Simulation summary

When IrAl₃ (P6₃/mmc) (Na₃As prototype, fully relaxed shear in the (01-10)[2-1-10] slip system) is calculated with PBEsol (remark: the same calculation in r2SCAN missed its lab check; the crystal gives way abruptly), the theoretical shear strength at the first true-stress peak is 8.40 GPa. When LiF (Fm-3m) (fully relaxed (110)[1-10] shear deformation) is calculated with PBEsol (remark: the same calculation in r2SCAN missed its lab check; in r2SCAN an instability sets in before the peak), the theoretical shear strength at the first true-stress peak is 5.97 GPa. We ran r2SCAN on RuSi (Pm-3m) (fully relaxed (123)[-1-11] shear deformation) (remark: this method missed its lab check; in r2SCAN an instability sets in before the peak) and found that its theoretical shear strength at the first true-stress peak is 19.0 GPa and its theoretical strength as a fraction of the shear modulus (τ_th/μ) is 0.148. We ran r2SCAN on CoAl (Pm-3m) (fully relaxed (123)[11-1] shear deformation) (remark: this method missed its lab check; run without spin, though a magnetic state lies lower at the highest stress) and found that its theoretical shear strength at the first true-stress peak is 20.5 GPa and its theoretical strength as a fraction of the shear modulus (τ_th/μ) is 0.165.